Simulation summary

At the HSE06 hybrid DFT level, W_Ga defect near the interface between amorphous Al2O3 and the amorphous InGa3Zn2O8 beneath it (distance from interface 1 into the amorphous InGa3Zn2O8: 6.4 Å) (remark: one site in one model; the glass itself may hold the carrier; includes a wider rearrangement of the stack; an unsure charge correction) shows a (+3/+2) charge transition level above the a-InGa3Zn2O8 VBM of 2.66 eV.

At the HSE06 hybrid DFT level, O_i point defect near the interface of a-HfO2 on a-InGa3Zn2O8 (3.1 Å from interface 1 in a-HfO2, coordinated by 1 Hf and 2 O in the +2 charge state and by 4 Hf in the -2 charge state) (remark: one site in one model; the defect moves or rebonds away from this site; its depth differs with its charge; this method missed its lab check) shows a (+2/+1) charge transition level above the a-InGa3Zn2O8 VBM of 1.52 eV, a (+2/+1) charge transition level below the CBM of amorphous InGa3Zn2O8 of 1.34 eV, a (+2/+1) charge transition level above the a-HfO2 VBM of 1.00 eV and a (+2/+1) charge transition level below the CBM of amorphous HfO2 of 4.55 eV.